Calculated properties

Calculations on MgHg2S3 (Cc, monoclinic) with HSE06 hybrid DFT yield an energy at which optical absorption first reaches 10 per micrometre of 3.090 eV, a reflectance R at λ = 589 nm of 18.96 %, a real part of the complex refractive index at 589 nm of 2.505, an optical extinction coefficient at a wavelength of 589 nm of 0.280, a real part of the complex refractive index at 193 nm of 2.279 and an optical extinction coefficient at a wavelength of 193 nm of 0.977.

Calculations on CuAs2O6 (P-1, triclinic) with HSE06+D3 yield a longest Cu–neighbour distance in the first coordination sphere of 1.994 Å.

Calculations on MnCo2Al (P4_2/mmc, tetragonal) with mBEEF (remark: doubtful: it includes the strain energy of another functional's geometry) yield an energy relative to the ordered Fm-3m structure of 46.15 meV atom⁻¹.

Calculations on ordered Cd0.8Zn0.2S (I-4m2, tetragonal) with PET-MAD-S 1.6+D3(BJ) (machine-learned potential) yield a GH of 17.63 GPa, a Hill-averaged Young's modulus of 48.48 GPa, an elastic stiffness constant C11 of 93.27 GPa, an elastic stiffness constant C12 of 39.59 GPa, an elastic stiffness constant C13 of 58.64 GPa and an elastic stiffness constant C33 of 82.90 GPa.

With Stillinger-Weber (force field), we obtain for ordered Cd0.25Zn0.5Hg0.25Te (I-4, tetragonal) an elastic stiffness constant C44 of 23.09 GPa, a Poisson's ratio (Voigt–Reuss–Hill average) of 0.327, a vL (polycrystal) of 3.365 km/s, a S-wave velocity of the polycrystalline material of 1.706 km/s and a Debye temperature derived from elastic moduli of 181.2 K.

Calculations on C4H10F4GeS2 (P21/c) (at 1.5 GPa) with SevenNet-0+D3(BJ) (machine-learned potential) yield a lowest optical-branch frequency at the BZ center (negative for an imaginary mode) of 41.05 1/cm.

Calculations on MoNiAg2Al6 (Amm2, orthorhombic) (-3% strain applied along the [100] axis) with PET-MAD-S 1.6 (machine-learned potential) yield a V/N of 14.9 A^3/atom.

Calculations on ZrCo6Ge6 (P6/mmm) with DFT (PBEsol) yield a mean density of states in a window of roughly ±0.4 eV centred on EF of 0.727 states/eV per atom.

Calculations on Nb4B2SnSe (P-6m2, hexagonal) with MACE-MPA-0 (machine-learned potential) (remark: without LO-TO splitting) yield a highest-frequency Γ mode without LO–TO splitting of 443 1/cm.

With r2SCAN meta-GGA, we obtain for Zr5Te4 (I4/m) (+3% uniaxial strain along [100], other dimensions held) a mean density of states in a window of roughly ±0.2 eV centred on EF of 0.628 states/eV per atom, an elastic strain energy of 7.187 meV atom⁻¹ and a stress along the uniaxial loading direction (positive for tension) of 2.903 GPa.

Calculations on Nb6Cr (C2/m) (+3% biaxial strain in the (010) plane) with TM yield a mean density of states in a window of roughly ±0.2 eV centred on EF of 1.226 states/eV per atom.

With BLYP, we obtain for LaCoIr (Imma) a mean density of states in a window of roughly ±0.2 eV centred on EF of 1.211 states/eV per atom.

Calculations on InCuAl2O4 (P-6m2, hexagonal) (-2.25% strain applied along the [11-20] axis) with WC yield a lowest optical-branch frequency at the BZ center (negative for an imaginary mode) of 53.14 1/cm.

Calculations on Ni7Zn3 (C2/m, monoclinic) (ferromagnetic configuration) with DFT (PBEsol) yield a mean density of states in a window of roughly ±0.4 eV centred on EF of 1.096 states/eV per atom, a DOS spin polarization near EF of -24.18 % and a maximum local spin moment of 0.309 Bohr magnetons.

With r2SCAN meta-GGA, we obtain for ordered Ga0.5Al0.5As0.5Sb0.5 (P2/m, monoclinic) (at the lattice parameters of GaAlPSb) a mean nearest-neighbour (NN) spacing of 2.482 Å and a ⟨d⟩ from the As site to its 4 NNs of 2.489 Å.

Calculations on ordered In0.75Al0.25P0.75As0.25 (P3m1, trigonal) (biaxial ε∥ = -1.5%, (0001) plane) with DFT (PBEsol) yield an average electron effective mass of 0.07 m0.